[r2SCAN+rVV10] amorphous hydrogenated silicon carbonitride (a-SiCN:H) containing 39 at.% hydrogen (Si36N22C28H54 model), reaction Si-CH3 + CH3OH → Si-OCH3 + CH4 of one molecule with one Si-CH3 bond, at one 1.86 Å bond picked for a low product, with the attacked Si bonded to 1 H, 2 N and 1 C, and the leaving C to 3 H and 1 Si at angles of 105°, 107° and 120° to the bond, in the product (remark: the glass is a bond-switching model): Si···O separation of the attacked centre and the guest molecule's O = 1.63 Å
[r2SCAN+rVV10] organosilicate glass (SiCOH) with two methyl groups to three Si (modelled as Si27C18O45H54), reaction Si-CH3 + H2O → Si-OH + CH4 of one molecule with one Si-CH3 bond, at one 1.84 Å bond picked as typical, with the attacked Si bonded to 3 O and 1 C, and the leaving C to 3 H and 1 Si at angles of 110°, 111° and 111° to the bond, in the product (remark: the glass is a bond-switching model): Si···O separation of the attacked centre and the guest molecule's O = 1.63 Å
[r2SCAN+rVV10] hydrogenated amorphous silicon nitride (SiN:H) with 20% H (modelled as Si44N62H26), reaction Si-H + H2O → Si-OH + H2 of one molecule with one Si-H bond, at one 1.48 Å bond picked for a low product, with the attacked Si bonded to 1 H and 3 N, and the leaving H to 1 Si, in the product (remark: the glass is a bond-switching model): Si···O separation of the attacked centre and the guest molecule's O = 1.63 Å
[r2SCAN+rVV10] amorphous hydrogenated silicon carbonitride (a-SiCN:H) containing 21 at.% hydrogen (Si46N32C26H28 model), reaction Si-H + H2O → Si-OH + H2 of one molecule with one Si-H bond, at one 1.49 Å bond picked as typical, with the attacked Si bonded to 1 H, 1 N and 2 C, and the leaving H to 1 Si, in the product (remark: the glass is a bond-switching model; other bonds change too): Si···O separation of the attacked centre and the guest molecule's O = 1.73 Å
[r2SCAN+rVV10] fluorinated silicate glass (SiOF) containing 7 at.% F (Si36F8O68 cell), reaction Si-F + H2O → Si-OH + HF of one molecule with one Si-F bond, at one 1.58 Å bond picked for a low product, with the attacked Si bonded to 1 F and 3 O, and the leaving F to 1 Si, in the product (remark: the glass is a bond-switching model): Si···O separation of the attacked centre and the guest molecule's O = 1.61 Å
[r2SCAN+rVV10] amorphous carbon-doped silicon oxide (SiCOH) with a methyl/Si molar ratio of unity (represented by Si22C22O33H66), reaction Si-CH3 + H2O → Si-OH + CH4 of one molecule with one Si-CH3 bond, product configuration for a single 1.85 Å bond chosen for a low saddle-point energy, initial neighbours 2 O and 2 C for the attacked Si, 3 H and 1 Si for the leaving C, angles to the bond at the latter 111°, 111° and 113° (remark: the glass is a bond-switching model): Si···O separation of the attacked centre and the guest molecule's O = 1.63 Å